Calculated properties

NbAg2RbS4 [C2] was studied in r2SCAN meta-GGA, where its theoretical density equals 3.79 g/cm^3, its E_hull (compound itself excluded from the hull) equals 35 meV/atom and its E_coh per atom equals 3.94 eV atom⁻¹.